Calculated properties

DFT (r2SCAN) gives ordered CuBSTe$_{0.5}$Se$_{0.5}$ [C2, monoclinic] a reciprocal of the direction-averaged inverse hole effective mass of 0.442 m_0, a Hill shear modulus of 52.46 GPa, a Young's modulus (Voigt–Reuss–Hill average) of 133.5 GPa, an E$_{mix}$ (ref. CuBSSe and CuBSTe, both I212121) of 9.692 meV per atom, a ν$_{VRH}$ of 0.272 and an isotropic aggregate V$_P$ of 5.635 km s⁻¹. DFT (PBEsol) gives Li$_2$BaSiSTe$_2$Se [Cm, monoclinic] a reciprocal of the direction-averaged inverse hole effective mass of 0.658 m_0, a Hill shear modulus of 14.38 GPa, a Young's modulus (Voigt–Reuss–Hill average) of 37.18 GPa, a Γ-point frequency of the computational cell's topmost phonon branch of 491.8 1/cm, an E$_{mix}$ (ref. Li$_2$BaSiSSe$_3$ and Li$_2$BaSiSTe$_3$, both Cm) of 2.661 meV per atom and a ν$_{VRH}$ of 0.293.